DFT results

Q: What does r²SCAN ΔSCF on r²SCAN+rVV10 geometries give for a surface Ga atom (bonded to 3 O, and to C of the adsorbate; 1.1 Å below the adsorbate-free surface's top heavy atom) beside intact adsorbed CF2 on amorphous InGaZnO4 with 6.9 OH per nm² (coverage 0.86 per nm²) (remark: its lab check passed, but had no case like this; one small patch, and a learned potential made the glass; the surface is metastable, as it has a lower form; a bond of the surface opens)?
A: The Ga 2p3/2 relative binding energy (substrate line set to zero) is 0.40 eV, the initial-state contribution to the Ga 2p3/2 core-level shift relative to the substrate peak is 0.19 eV and the final-state relaxation term in BE(Ga 2p3/2) − BE(substrate Ga 2p3/2) is 0.21 eV.